DFT results

[RPBE on r²SCAN geometries] CoSi2 (cobalt silicide) [#225], Ge(Co), rich limits from the elemental reference phases or the onset of spontaneous vacancy formation, neglecting secondary compound phases (remark: not checked against measurements): E_sol(Ge), Co-rich, μ_Ge = E_bulk(Ge) = 2.33 eV, E_sol(Ge), Si-rich, μ_Ge = E_bulk(Ge) = 1.09 eV
[ωB97M(2)//PBE0-D3(BJ)] the gas-phase reaction InMe2Br → InMeBr + Me (remark: not checked against measurements): bond dissociation enthalpy (BDE) at 298 K = 265.1 kJ/mol